First-principles data

Crystal	Symmetry	Case	Functional	Remark	E_vac − E_F [eV]
CuSnO2	P4mm	sheet, 3 layers	LDA+U	doubtful: the k-mesh, or the interpolation on it, may be too coarse	5.34
ThFe2CSi	#63	(100) surface, film thickness 5.8 Å	PBEsol	-	4.09
AgAl5	#12	(100) surface, film thickness 14.1 Å	PBE	-	4.01
ReSSe	#164	sheet, thickness of 4 layers	LDA	-	4.51
InAlSTe2	-	I substituting for Te (6-fold site) in a sheet, 12.5% I	PBE	doubtful	5.24
Sc3InN4	#166	(11-20) surface, film thickness 4.8 Å	PBEsol	-	3.70
MnSe	-	(001) film, ca. 8 Å thick	LDA	not the ground state	4.60
TiCrP	#189	(10-10) surface, film thickness 22.0 Å	LDA	doubtful	4.10